Computed values

Within HSE06 on r2SCAN geometries, an O atom (bonded to 2 In and 2 Zn at 1.99 to 2.17 Å) in amorphous multicomponent oxide with In, Ga and Zn cations in a mole ratio of 1:1:4 (quenched, defect-free, sample ID 4) (remark: such values missed their lab check; a learned potential made the glass) is found to have a ¹⁷O QCC (C_Q) of 2.46 MHz.
Within r²SCAN, an O atom (bonded to 1 In and 2 Zn at 1.89 to 2.10 Å) in indium zinc oxide (amorphous, 1 In per 3 Zn) (quenched, defect-free, sample ID 2) (remark: such values missed their lab check; a learned potential made the glass) is found to have a ¹⁷O QCC (C_Q) of 4.88 MHz and a quadrupolar asymmetry of 0.41.
An O atom (bonded to 2 Ga and 1 Zn at 1.84 to 1.97 Å) in InGaZnO4 (amorphous) (quenched, defect-free, sample ID 2) was studied in LAK on r2SCAN geometries (remark: such values missed their lab check; a learned potential made the glass), where its ¹⁷O QCC (C_Q) equals -4.71 MHz.
Within HSE06 on r2SCAN geometries, an O atom (bonded to 3 In and 1 Ga; 3.89 Å from the defect) at an O vacancy holding one H (charge +1; as H on metal; the missing O was bonded to 1 In and 3 Ga; nearest metals Ga at 1.6 Å, Ga at 2.3 Å, In at 2.4 Å, Ga at 2.5 Å and Ga at 3.1 Å) in amorphous multicomponent oxide with In, Ga and Zn cations in a mole ratio of 1:3:2 (remark: such values missed their lab check; a learned potential made the glass) is found to have a ¹⁷O QCC (C_Q) of -2.65 MHz.
An O atom (bonded to 3 In and 1 Zn; 3.84 Å from the defect) at interstitial H (charge -1; as a hydroxyl; nearest metals Zn at 2.6 Å, In at 2.8 Å, In at 2.9 Å, In at 3.1 Å and In at 3.1 Å) in amorphous In-Ga-Zn oxide (In:Ga:Zn = 5:1:3) was studied in r²SCAN (remark: such values missed their lab check; a learned potential made the glass; metals trap two of the electrons, and in HSE06 such forms are almost never as stable as charge +1; includes a lasting rearrangement of the glass), where its ¹⁷O QCC (C_Q) equals 3.15 MHz and its quadrupolar asymmetry equals 0.20.
Within LAK on r2SCAN geometries, an O atom (bonded to 1 Ga and 3 Zn; 2.94 Å from the defect) at interstitial H (charge -1; as H on metal; nearest metals Zn at 1.5 Å, Zn at 1.9 Å, Zn at 2.3 Å, In at 2.7 Å and Zn at 3.3 Å) in amorphous multicomponent oxide with In, Ga and Zn cations in a mole ratio of 2:1:2 (remark: such values missed their lab check; a learned potential made the glass; usually not the lowest form at this charge; includes a lasting rearrangement of the glass) is found to have a ¹⁷O QCC (C_Q) of -2.66 MHz.
An O atom (bonded to 1 In, 1 Ga and 2 Zn at 1.87 to 2.20 Å) (the higher in coupling of 2 such) in amorphous In-Ga-Zn oxide (In:Ga:Zn = 3:1:2) (defect-free, quenched sample 6) was studied in HSE06 on r2SCAN geometries (remark: such values missed their lab check; a learned potential made the glass), where its ¹⁷O QCC (C_Q) equals 2.06 MHz.
An O atom (bonded to 3 Ga at 1.87 to 1.95 Å) (the 3rd highest in coupling of 3 such) in Ga2O3 (amorphous) (quenched, defect-free, sample ID 1) was studied in LAK on r2SCAN geometries (remark: such values missed their lab check; a learned potential made the glass), where its ¹⁷O QCC (C_Q) equals 5.05 MHz.
An O atom (bonded to 1 In, 1 Ga and 1 Zn; 3.14 Å from the defect) at an O vacancy (charge +2; the missing O was bonded to 1 In, 1 Ga and 2 Zn; nearest metals Zn at 2.1 Å, In at 2.5 Å, Ga at 2.6 Å, Zn at 2.7 Å and Zn at 3.5 Å) in amorphous multicomponent oxide with In, Ga and Zn cations in a mole ratio of 4:2:3 was studied in HSE06 on r2SCAN geometries (remark: such values missed their lab check; a learned potential made the glass; includes a lasting rearrangement of the glass), where its ¹⁷O QCC (C_Q) equals 6.27 MHz.
Within r²SCAN, an O atom (bonded to 1 In, 2 Ga and 1 Zn at 1.86 to 2.37 Å) in amorphous multicomponent oxide with In, Ga and Zn cations in a mole ratio of 1:2:1 (quenched, defect-free, sample ID 3) (remark: such values missed their lab check; a learned potential made the glass) is found to have a ¹⁷O QCC (C_Q) of 4.24 MHz and a quadrupolar asymmetry of 0.42.
Within r²SCAN, an O atom (bonded to 3 In and 1 Ga; 3.02 Å from the defect) at an O vacancy holding two H (charge +2; as one H on metal and a hydroxyl; the missing O was bonded to 2 In, 1 Ga and 1 Zn; nearest metals Ga at 1.9 Å, Zn at 2.4 Å, In at 2.7 Å, In at 3.0 Å and In at 3.7 Å) in amorphous multicomponent oxide with In, Ga and Zn cations in a mole ratio of 3:2:1 (remark: such values missed their lab check; a learned potential made the glass; the sign means little, as η is near 1) is found to have a ¹⁷O QCC (C_Q) of -2.66 MHz and a quadrupolar asymmetry of 0.97.
Within HSE06 on r2SCAN geometries, an O atom (bonded to 3 In; to 4 In without the defect; 3.97 Å from the defect) at interstitial H (charge -1; as H on metal; nearest metals In at 1.9 Å, In at 1.9 Å, In at 3.0 Å, In at 3.1 Å and In at 3.4 Å) in indium zinc oxide (amorphous, 2 In per 1 Zn) (remark: such values missed their lab check; a learned potential made the glass; the structure isn't a minimum in HSE06; usually not the lowest form at this charge) is found to have a ¹⁷O QCC (C_Q) of -2.59 MHz.